DFT results

We ran r²SCAN+rVV10 on Ag2PbTe3 (Immm, no. 71) and found that its modulus of elasticity in shear is 22 GPa and its tensile modulus is 57 GPa. When Fe2MgO24P6SnTi2 (R3, no. 146) is calculated with r²SCAN+U, the modulus of elasticity in shear is 53 GPa and the tensile modulus is 139 GPa. When La2Pt3Sn5 (Cmc2_1, no. 36) is calculated with DFT (r2SCAN), the modulus of elasticity in shear is 44 GPa and the tensile modulus is 116 GPa. When Co4Fe7Ga (P4/mmm, no. 123) is calculated with DFT (r2SCAN), the modulus of elasticity in shear is 101 GPa and the tensile modulus is 257 GPa. We ran r²SCAN+rVV10 on Nd10Bi3Te3 (P-62m) and found that its modulus of elasticity in shear is 34 GPa and its tensile modulus is 86 GPa. When Bi12In3MnO28 (P1, no. 1) is calculated with DFT (r2SCAN), the modulus of elasticity in shear is 50 GPa and the tensile modulus is 130 GPa. We ran DFT (r2SCAN) on NbO8Ti3 (P2/m, no. 10) and found that its modulus of elasticity in shear is 107 GPa and its tensile modulus is 276 GPa. We ran r²SCAN+rVV10 on S2Sc4Si (Cmcm, no. 63) and found that its modulus of elasticity in shear is 53 GPa and its tensile modulus is 134 GPa. When InPd2Zr (Fm-3m, no. 225) is calculated with DFT (PBEsol), the modulus of elasticity in shear is 37 GPa and the tensile modulus is 102 GPa. We ran DFT (r2SCAN) on O9Se3Tl2 (P2_1/c, no. 14) and found that its modulus of elasticity in shear is 13 GPa and its tensile modulus is 31 GPa. When AuGa (Pnma, no. 62) is calculated with DFT (PBEsol), the modulus of elasticity in shear is 27 GPa and the tensile modulus is 74 GPa. When Au6Rb3Se5Tl (P-62c, no. 190) is calculated with r²SCAN+rVV10, the modulus of elasticity in shear is 7 GPa and the tensile modulus is 19 GPa. When WNiP8 (P-31c) is calculated with DFT (r2SCAN), the modulus of elasticity in shear is 116 GPa and the tensile modulus is 278 GPa. We ran DFT (r2SCAN) on FInO3Te (P2_1/m, no. 11) and found that its modulus of elasticity in shear is 21 GPa and its tensile modulus is 57 GPa. We ran DFT (r2SCAN) on BiLa12O48Y11 (Cm, no. 8) and found that its modulus of elasticity in shear is 56 GPa and its tensile modulus is 148 GPa. When Ti2SiC (P63/mmc) is calculated with DFT (PBEsol), the modulus of elasticity in shear is 131 GPa and the tensile modulus is 315 GPa.